First-principles data

| crystal | space group | system | method | remark | result |
|---|---|---|---|---|---|
| V_O defect in amorphous Ga-Zn oxide, Ga/Zn = 1/2 | - | sample #4, 156 atoms | DD-PBE0 + transition-state theory with r2SCAN prefactors | a learned potential made the glass; not checked against measurements; the highest saddle's energy is only estimated | activation energy Ea for diffusion of the defect with charge +2 between 100 and 400 °C 1.97 eV; log10 of the diffusion pre-exponential factor D0 in cm²/s, charge state +2, 100 to 400 °C 0.2 |
| FeB-type YNi | Pnma | r2SCAN structure, axes b < c < a | r2SCAN + Boltzmann transport with a constant relaxation time | this method missed its lab check on Hall coefficients for a constant mean free path; a component's sign depends on the scattering that is assumed; so anisotropic that a polycrystal's value can lie far from the mean | weak-field ordinary Hall coefficient at 295 K with the magnetic field along the a axis 2.08 ×10⁻¹⁰ m³/C; ordinary low-field Hall coefficient RH for B ∥ b at 295 K (negative for electrons) -1.40 ×10⁻¹⁰ m³/C; low-field ordinary RH (295 K, H ∥ c) 3.16 ×10⁻¹⁰ m³/C; 295 K ordinary Hall coeff. (low field, avg. over directions, − for electrons, + for holes) 1.28 ×10⁻¹⁰ m³/C |
| H-covered Si(001)-2×1 | - | reaction SiHCl(g) + H* → SiH2Cl* (insertion in a surface bond) at a surface Ge atom next to Si, 2.36 nm² cell | r2SCAN+rVV10 | - | zero-point vibrational energy (ZPVE) correction to the barrier height, measured from the adsorbed state -0.03 eV; zero-point correction to ETS, with the separated reactants as the zero of energy 0.03 eV; ΔE_ZPE of adsorption, prior to reaction 0.06 eV; zero-point vibrational contribution to the energy of reaction, with the separated reactants as the zero of energy and the product as the final state 0.11 eV |
| (101)-oriented α-cristobalite SiO2 with 4.9 single surface silanol groups per square nanometer | - | etch step (*O)3SiF + CF4(g) → (*O)2SiF2 + *OCF3 (CF4 breaking the Si-O back bond), computational cell spanning 1.63 nm² in the surface plane | transition-state theory on rev-vdW-DF2//r2SCAN+rVV10 | r2SCAN+rVV10 missed its lab check on barriers | common logarithm of the rate in s⁻¹ per empty site for crossing the barrier from the gas at 1 Torr and 25 °C -50.4; common logarithm of the rate in s⁻¹ per empty site for crossing the barrier from the gas at 1 Torr and 250 °C -27.9; common logarithm of the rate in s⁻¹ per empty site for crossing the barrier from the gas at 1 Torr and 600 °C -15.7; log10 of the rate constant in s⁻¹ for reaction from the adsorbed state at 25 °C -42.5; log10 of the rate constant in s⁻¹ for reaction from the adsorbed state at 250 °C -19.2 |
| amorphous In-Ga-O with In:Ga = 1:2 | - | In atom (bonded to 5 O at 2.09 to 2.21 Å), undefected host, quenched structure no. 2 | r2SCAN with semicore states | such values missed their lab check, which had only other elements; a learned potential made the glass | ¹¹⁵In quadrupolar coupling constant C_Q 136 MHz |
| amorphous Ga-Zn-O with Ga:Zn = 1:5 | - | Zn atom (bonded to 3 O and 1 H; to 4 O without the defect; 1.74 Å from the defect) at an O vacancy holding one H (charge +1; as H on metal; the missing O was bonded to 2 Ga and 1 Zn; nearest metals Ga at 1.7 Å, Zn at 1.8 Å, Ga at 3.0 Å, Zn at 3.5 Å and Zn at 3.5 Å) | r²SCAN | not checked against measurements; a learned potential made the glass; includes a lasting rearrangement of the glass; without the cell's charged background, about 0.2 eV higher per unit of positive charge; with the core hole its sign may differ | Zn 1s binding energy shift in the initial-state approximation, relative to the Zn mean in the pristine film 0.42 eV; initial-state ΔBE(Zn 1s) vs. the same atom without the defect 0.57 eV |
| diamond-cubic Ge | Fd-3m | pair made of a hydrogen interstitial defect and a hydrogen interstitial defect, at the measured lattice, charge 0, Cs symmetry, local vibrational mode: the 3rd highest of 4, mainly a rattling of the whole H2 molecule | RPBE | the cell may be too small | ω_harm (64-site cell, 1 k-point) 699 cm^-1 |
| pristine (0001) facet of α-phase Al2O3 | - | surface Al atom (bonded to 3 O, and to F of the adsorbate; 0.7 Å above the adsorbate-free surface's top heavy atom) beside reacted CF2 (split into CF (on Al and O) and F (on Al)), surface coverage 0.73 nm⁻² | PBEsol ΔSCF on r2SCAN+rVV10 geometries | its lab check passed, but had no case like this; other products may be lower | Al 2p3/2 CLS relative to the substrate component 0.43 eV |
| gaseous P(CF3)3 | - | name: tris(trifluoromethyl)phosphine | ωB97X-D3(BJ) | - | P–C interatomic distance (central atom to ligand) 1.893 Å; carbon–phosphorus–carbon angle 99 deg |
| 4H-SiC | - | pair made of an oxygen interstitial defect and a boron atom occupying a carbon lattice site, 4H polytype, charge +1, on the C site with 4 Si at 1.89 Å, atom: B with 1 O at 1.38 Å and 2 Si at 1.89 Å, part of the defect | r²SCAN | - | ground-state Bader charge of B -0.50 e |
| bare monoclinic HfO2(-111) | - | ordered monolayer of the amine C12H27N (R-NH2 → RNH2*, R = dodecyl) | rev-vdW-DF2 | this kind of calculation missed its lab check | molecular surface concentration (2.29 or 4.58, whichever has the lower energy per molecule) 2.29 molecules/nm² |
| wurtzite GaN with 12.5% Ca and 12.5% Ti on the cation sublattice | - | stress-free, Ga36Ca6Ti6N48 SQS supercell, one configuration | HSE06 | not checked against measurements | piezoelectrically stiffened longitudinal sound velocity along the c axis 7.36 km s⁻¹ |
| 2H-WS2 | P6_3/mmc | titanium atom occupying a tungsten lattice site, 2H polytype, at the measured lattice, charge -2, atom: S with 1 Ti at 2.40 Å and 2 W at 2.40 Å, 2.4 Å from the defect | HSE06 ΔSCF on r2SCAN geometries | such values missed their lab check, which had only other elements | binding-energy shift of the S 2p photoemission peak from its position in the defect-free material -1.52 eV |
| Al self-diffusion along the coincidence interface of Al(111) with Al2-terminated α-Al2O3(0001) | - | matched at 3:1 surface cells, rotated by 30°, Al2O3 strained by 2.8% and 2.8% | r²SCAN | this method missed its lab check; an idealized interface; the interface's composition is only metastable; a lower structure of the clean boundary exists | Al vacancy migration energy along [-101] 0.55 eV; Al vacancy migration energy along [1-21] 0.55 eV; Al self-interstitial migration energy along [-101] 0.31 eV; Al self-interstitial migration energy along [1-21] 0.31 eV |
| adsorption layer of C6H6 on the molybdenum/nitrogen-terminated (001) facet of beta-phase Mo2N | - | 1.08 nm² of surface per periodic cell | optB88-vdW//rev-vdW-DF2 | not checked against measurements; a forced packing, past saturation | integral adsorption energy per adsorbate at 4.6 nm⁻² (negative if bound) 0.17 eV |
| amorphous Si3N4 with 4.3 NH2 and 4.3 NH per nm² | - | O atom (bonded to C and Hf; accepting an H bond from N; one of 3 alike) of intact adsorbed Hf(OMe)4, coverage 0.86 per nm² | PBEsol ΔSCF on r2SCAN+rVV10 geometries | not checked against measurements; one small patch, and a learned potential made the glass; the surface is metastable, as it has a lower form | O 1s core-electron binding energy shift (ΔCEBE) relative to O bonded to both C and Hf in gas-phase tetramethoxyhafnium -1.41 eV |
| amorphous In-Ga-Zn-O (In:Ga:Zn = 5:1:3) | - | Zn atom (bonded to 4 O at 1.97 to 2.02 Å), undefected host, quenched structure no. 3 | LAK on r2SCAN geometries | such values missed their lab check; a learned potential made the glass; the sign means little, as η is near 1 | ⁶⁷Zn NQCC (C_Q) -12.5 MHz |
| pristine NiAl (110) facet | - | Zr atom (bonded to 4 Cl, and to Ni of the surface) of intact adsorbed ZrCl4, surface coverage 1.08 nm⁻² | r2SCAN ΔSCF on r2SCAN+rVV10 geometries | not checked against measurements; less sure for a transition metal in a compound | Zr 3d5/2 chemical shift from zirconium bonded to 4 Cl in the free ZrCl4 molecule, vacuum-referenced by adding the adsorbate-free surface's work function -3.89 eV; Zr 3d5/2 binding-energy shift excluding final-state relaxation, with the pre-adsorption surface work function added (reference: Zr bonded to 4 Cl in gas-phase ZrCl4) -0.67 eV; screening contribution to the Zr 3d5/2 binding energy shift with respect to Zr bound to 4 Cl in gaseous ZrCl4, with the work function of the adsorbate-free surface added -3.22 eV |
| an adlayer of atomic Cl on Al/Ru-terminated RuAl(110) | - | 1.01 nm² cell | r2SCAN+rVV10//rev-vdW-DF2 | not checked against measurements; the slab's lower magnetic state isn't used | E_form per adsorbate (mean, 1.0 nm⁻², Cl2(g) reference) -2.51 eV; E_form per adsorbate (mean, 3.0 nm⁻², Cl2(g) reference) -2.55 eV; E_form per adsorbate (mean, 4.9 nm⁻², Cl2(g) reference) -2.53 eV; E_form per adsorbate (mean, 5.9 nm⁻², Cl2(g) reference) -2.54 eV; E_form per adsorbate (mean, 7.9 nm⁻², Cl2(g) reference) -2.49 eV; E_form per adsorbate (mean, 9.9 nm⁻², Cl2(g) reference) -2.22 eV |
| amorphous InGaZnO4 with 6.9 OH/nm² | - | reaction O-H* + HfCl4 → O-HfCl3* + HCl at a full inhibitor layer of butanethiol (bound by BuSH + OH* → C4H9S* + H2O; 5.2 per nm²), less one molecule per cell,, in-plane cell area 1.16 nm², pressure of the gas 10 Pa | transition-state theory on r2SCAN+rVV10 | not checked against measurements; from a constrained structure, not a true saddle; one patch of a glass that a learned potential made; the slab has a lower form; the true top may be higher; with estimated vibrations | Arrhenius activation energy Ea with the adsorbed state as initial state, T = 250 °C 0.60 eV; log10 of the frequency factor for reaction of the adsorbed molecule in s⁻¹ at 250 °C 13.1; lg(k/s⁻¹) for the reaction starting from the adsorbed state, 250 °C 7.3; log10 of the reactive sticking probability at 250 °C -2.3 |
| pseudomorphic Co on Fe(100) | - | - | RPBE | the same calculation in r2SCAN+rVV10 missed its lab check on wetting | formation energy per atom of monolayer 1 relative to the unstrained bulk metal (negative = wetting) -0.06 eV; incremental formation energy per atom of layer 2 vs. unstrained bulk metal 0.04 eV; incremental formation energy per atom of layer 3 vs. unstrained bulk metal 0.02 eV; first-monolayer wetting energy per unit area relative to the bulk metal (negative = wetting) -0.12 J/m2; mean adatom binding energy in the first ML, gas-phase atom reference (positive = bound) 4.41 eV; burial energy per atom of the first monolayer, below the substrate's top layer -0.11 eV |
| intermediate in the aqueous cleavage of the Si-Si bond of SiH2(OH)-Si(SiH3)(GeH3)2 (a cluster model of SiGe) by OH⁻ | - | 3 further explicit waters, etchant at 1 mol/L, direct path with no adduct; at this point: with the bond broken and a new group on the center | ωB97M-V/SMD//B3LYP-D4 | - | IAO charge on the central Si atom 1.37 e; net atomic charge of the leaving Si from IAO population analysis -0.41 e |
| gas-phase reaction Cu(hfac)(thf) → Cu(hfac) + THF | - | hfac: hexafluoroacetylacetonato, thf: tetrahydrofuran | ωB97M(2)//PBE0-D3(BJ) | this method missed its lab check | bond dissociation enthalpy (BDE) at 298 K 115.8 kJ/mol |
| one Ne atom on free-standing monolayer h-BN with a triangular nine-atom hole (six B and three N) whose 9 rim atoms each carry one H | - | physisorbed | r2SCAN+rVV10 | - | total magnetic moment μ_tot (spin contribution) 0.00 Bohr magnetons |